Calculations on WKRbO<sub>4</sub> (C2/m) with r2SCAN yield a volume of 19.2 Å³ per atom.
Calculations on LaBaNaH<sub>6</sub> (P3) with r2SCAN+rVV10 yield an energy of formation of -0.57 eV per atom.
Calculations on Mn<sub>2</sub>KAsSe (I4mm) with r2SCAN yield a hole mass in the heaviest direction of 46.04 mₑ, a holes' distance to the next band at their edge of 0.81 eV, an electrons' least distance to the next band, among the states near their edge of 0.06 eV and a holes' least distance to the next band, among the states near their edge of 0.43 eV.
With G0W0 from r2SCAN, we obtain for NaZnO<sub>3</sub>H<sub>3</sub> (P4<sub>2</sub>bc) a least direct gap by G0W0 from r2SCAN of 6.76 eV and an excess of the least direct gap over the band gap by G0W0 from r2SCAN of 0.06 eV.
Calculations on SmThO3F (R-3m) (temperature: 300) with Boltzmann equation in PET-OMat, on a structure that the potential relaxed and DFT didn't yield a share of the lattice thermal conductivity that is tunnelling between modes at 300 K by the Boltzmann equation in a learned potential of 16 %, a share of the heat-carrying phonons' scattering that is by four-phonon collisions at 300 K by the Boltzmann equation in a learned potential of 5 % and a free path beyond which half of the heat is carried at 300 K by the Boltzmann equation in a learned potential of 14.2 nm.
Calculations on UAl<sub>2</sub>O<sub>6</sub> (C2/m) (temperature: 300) with Boltzmann equation in r2SCAN yield a mean lattice thermal conductivity in r2SCAN at 300 K of 14.7 W/(m K).
Calculations on PbPoO3 (P41) with HSE06 yield a calculated band gap of 3.03 eV.
With r2SCAN+rVV10, we obtain for CaZrNI3 (P21/c) (remark: or more) an electron mass in the heaviest direction of 50 mₑ and a hole mass in the heaviest direction of 50 mₑ.